α-Li₃N, (101̄0) facet, film 12.5 angstroms in thickness; HSE06@PBE; EA 1.77 eV
ordered Na₀.₇₅Li₀.₂₅I [Pm3̄m, No. 221]; GGA-PBEsol; theoretical density 3.879 g cm⁻³; ⟨d_NN⟩ 3.149 Å; a-axis lattice constant 6.298 Å; average distance from Na to its 6 nearest neighbors 3.149 Å; average distance from Li to its 6 nearest neighbors 3.149 Å
ScS [Immm]; GGA-PBE; density of states within about 0.4 eV of the Fermi energy 0.530 states/eV per atom
CuSe2 [Pnnm], (010) surface, 12.5 Å film; r²SCAN; work function Φ 5.29 eV
ε-Au₃In, (100) facet, film 4.7 angstroms in thickness; r²SCAN; work function Φ 4.60 eV
Co₄Cu [Immm, No. 71], (001) facet, film 12.2 angstroms in thickness; DFT-LDA; net magnetization 1.29 Bohr magnetons per atom
ε-Cu3Sn [Pmmn], (100) surface, 4.3 Å film; GGA-PBEsol; ⟨d_NN⟩ 2.593 Å; slab thickness between the outermost nuclei 2.625 Å; shortest interatomic distance 2.533 Å
Ga4AlAsP3Sb [Cm]; SevenNet-l3i5 (machine-learned potential); formation enthalpy -0.36 eV per atom